DFT results

As3PSe6 (Pm), on the lattice of As3PTe6; HSE06+D3(BJ); calculated lowest direct bandgap 0.520 eV